{"compound": "Pt (111) [Fm-3m] on a Ti₅Te₄ (110) [I4/m] substrate", "method": "r²SCAN+rVV10", "ideal work of separation (W_sep) [J m-2]": 2.48, "shortest nearest-neighbor distance across the interface [angstrom]": 2.47, "work function difference (film minus the substrate) [eV]": 2.04}
{"compound": "Na₂O (111) [Fm-3m] on a Ge (111) [Fd-3m] substrate", "method": "r²SCAN+rVV10", "ideal work of separation (W_sep) [J m-2]": 0.631, "shortest nearest-neighbor distance across the interface [angstrom]": 3.01, "interfacial dipole energy [eV]": -2.64}
{"compound": "rhombohedral Ba₃(AsO₄)₂", "space_group": "R-3m", "method": "r²SCAN", "net magnetization [Bohr magnetons per atom]": 0.0}
{"compound": "AlSi₃ gate electrode on Al₂O₃", "method": "r²SCAN with HSE06 band edges", "remark": "a learned potential made the glass; doubtful", "hole Schottky barrier [eV]": 4.56}